Calculated properties

## pristine NiSi(010) in the Pnma setting with b as the smallest lattice parameter, C atom (bonded to 3 H and C; one of 4 alike) of intact adsorbed Hf(NEtMe)4, θ = 0.44 nm⁻²
r²SCAN ΔSCF on r²SCAN+rVV10 geometries results
remark: not checked against measurements; the thin slab distorts; the surface is metastable, as it has a lower form; a charge-transfer final state, so the main line may lie higher
core-level C 1s binding-energy shift (relative to C bonded to 3 H and C in gaseous Hf(NEtMe)4, after adding the adsorbate-free surface's work function): 0.68 eV
final-state (screening) part of the C 1s shift (relative to C bonded to 3 H and C in gaseous Hf(NEtMe)4, after adding the adsorbate-free surface's work function): -1.05 eV

## reaction Ru(CH2CHCH2)2(cod)* → Ru(cyclo[CCH2CH2CHCHCH2CH2CH])(CH2CHCH2)2* + H* on Ru(0001) precovered with 7.5 CO per nm², 1.59 nm² cell, cod: 1,5-cyclooctadiene
rev-vdW-DF2 results
remark: this method missed its lab check on clean surfaces' barriers; the barrier may be too high, as the path starts above the reactants' lowest state; the clean surface's value is doubtful
transition-state energy relative to that on the clean surface, both referenced to the gas phase: 0.60 eV